The B interstitial (B_i) in zinc-blende Si0.5Ge0.5 (ordered alloy, charge state -1) was studied in DFT-r2SCAN (remark: such values missed their lab check; one k-point can split like atoms by about 0.3 eV), where its initial-state Ge 2p core-level binding energy shift relative to the pristine crystal for an atom 1.0 Å from the defect center equals -0.53 eV, its initial-state Ge 2p BE shift vs. the perfect crystal (avg. of 2 atoms, 3.4 Å from defect center) equals -0.21 eV, its initial-state Ge 2p BE shift vs. the perfect crystal (avg. of 2 atoms, 3.7 Å from defect center) equals -0.11 eV, its initial-state Ge 2p core-level binding energy shift relative to the pristine crystal for an atom 3.9 Å from the defect center equals -0.17 eV, its initial-state Ge 2p core-level binding-energy shift relative to the perfect crystal (single atom 4.2 Å from the defect center, lower value of the 2 inequivalent sites at that distance) equals -0.55 eV and its Ge 2p BE(defective) − BE(pristine), initial state only, single atom, higher-valued of 2 kinds of site at 4.2 Å from the defect centre equals -0.36 eV. Within DFT-PBEsol, wurtzite AlN with 41.7% Sc on the cation sublattice ((0001) film, +1% biaxial strain, one Al28Sc20N48 SQS) (remark: the same calculation in r2SCAN+rVV10 missed its lab check) is found to have an ε∞,⊥ of 5.64 and an ion-clamped dielectric constant parallel to c of 6.05. CO on mono-F-terminated Si(100)-(2×1), both dimer atoms carrying one F each (coverage 0.85 per nm², reacted: its C on 2 Si, inserted into a surface bond, and in the surface 1 Si-Si bond opened) was studied in ωB97M-V//r²SCAN+rVV10 (remark: not checked against measurements; other products may be lower), where its E_ads for reactive adsorption from the gas phase (negative if exothermic) equals -0.03 eV. Within HSE06 (partly with r²SCAN force constants) + T-matrix and Boltzmann transport, Ge on C's site in 4H-SiC (space group P63mc) (4H polytype, hexagonal (h) C site, charge +2, 2 unpaired electrons, no free-carrier scattering, 1e20 defects/cm³) (remark: the same calculation in r2SCAN missed its lab check on dopants that give free carriers; the defect's scattering is probably a little low; leaves out scattering by the defect's spin or reorientation; rough, as its electronic state depends on the k-points; the force constants are rough) is found to have an in-plane (⊥ c) lattice thermal conductivity at room temperature of 80.6 W/(m·K) and a κL ∥ c at room temperature of 67.5 W/(m·K).